{"formula": "SiTa2", "sg": "I4/mcm", "case": "Mg at the Ta position, 1 in every 16 substituted", "xc": "r²SCAN", "substitutional energy [eV]": 1.54}
{"formula": "Ge6Sc3Si6Y", "sg": "Cm", "xc": "GGA-PBEsol", "V/N [Å3/atom]": 17.6}
{"formula": "orthorhombic Bi2O5Si", "sg": "Cmc21", "xc": "HSE", "strong-absorption onset (α = 10 μm⁻¹) [eV]": 5.495, "reflectance at 589 nm [%]": 13.03, "real part of the complex refractive index at 589 nm": 2.130, "extinction coefficient at 589 nm": 0.000, "real part of the complex refractive index at 193 nm": 2.593, "extinction coefficient at 193 nm": 1.271}
{"formula": "CuIn4Ir", "sg": "P4/mmm", "case": "neutral vacancy on the Cu sublattice, supercell of 24 atoms", "xc": "HSE", "density of states N(E) averaged over approximately EF ± 0.4 eV [states/eV per atom]": 0.381}
{"formula": "Al3CuLa2Zn4", "sg": "P-4m2", "case": "neutral vacancy on the Zn sublattice (site 3 of 3), supercell of 30 atoms", "xc": "r²SCAN", "avg. 1NN radial relaxation around the defect (+ outward, − inward) [Å]": -0.276, "maximum host-atom displacement [Å]": 0.490}
{"formula": "AuIn4Ni(101) surface", "sg": "P4/mmm", "case": "t_film = 11.0 Å", "xc": "r²SCAN", "density of states N(E) averaged over approximately EF ± 0.2 eV [states/eV per atom]": 0.541}
{"formula": "B1 PbTe", "experiment": "band gap 0.3 eV (approximate)", "xc": "GGA-PBEsol", "calculated max. energy gap near EF [eV]": 0.613, "calculated energy of the lowest unoccupied state relative to the highest occupied state [eV]": 0.613}
{"formula": "Ca5Ni2S12Sr3", "sg": "R32", "xc": "B1WC", "remark": "doubtful: it includes the strain energy of another functional's geometry", "energy of mixing ΔE_mix (reference states: Ca4NiS6 and Sr4NiS6, both in space group R-3c) [meV atom⁻¹]": -5.014}
{"formula": "ScTe4Tl2Y", "sg": "P2/m", "case": "neutral vacancy on the Y sublattice, relative to the pure elements, supercell of 32 atoms", "xc": "GGA-PBEsol", "defect formation energy [eV]": 5.07}
{"formula": "Ga4AlSb5", "sg": "I-4m2", "case": "(100) surface, 8.7 Å film", "xc": "GGA-PBEsol", "E_surf [J m⁻²]": 0.57}
{"formula": "CdGe2Na6", "sg": "C2/m", "case": "neutral Na on the Cd site, supercell of 36 atoms", "xc": "AM05", "remark": "doubtful", "density of states N(E) averaged over approximately EF ± 0.4 eV [states/eV per atom]": 0.274}
{"formula": "CaGaNi2(10-10) surface", "sg": "P63/mmc", "case": "t_film = 10.6 Å", "xc": "HSE", "remark": "doubtful", "density of states N(E) averaged over approximately EF ± 0.2 eV [states/eV per atom]": 0.587}
{"formula": "MgNi2Zr(110) surface", "sg": "Fm-3m", "case": "t_film = 8.7 Å", "xc": "EAM (force field)", "E_surf [J m⁻²]": 1.39}
{"formula": "FeO4V-IV(001) surface", "case": "t_film = 4.8 Å", "xc": "r²SCAN", "remark": "not the ground state; doubtful: it includes the strain energy of another functional's geometry", "E_surf [J m⁻²]": 0.73}
{"formula": "BiFO3S(010) surface", "sg": "P21/m", "case": "t_film = 10.6 Å", "xc": "GGA-PBEsol", "E_surf [J m⁻²]": 0.28}
{"formula": "Nb8W(110) surface", "sg": "I4/mmm", "case": "t_film = 13.8 Å", "xc": "HSE", "remark": "doubtful: it includes the strain energy of another functional's geometry", "E_surf [J m⁻²]": 2.31}